With vdW-DF2, we obtain for the (11-20) surface of SrGa5 in P6/mmm (4.6 Å film) (remark: doubtful) a density of states within about 0.2 eV of the Fermi level of 0.451 states/eV per atom.
With DFT-PBEsol, we obtain for Cr2Fe in Fmmm a net moment of 0.61 μB/atom.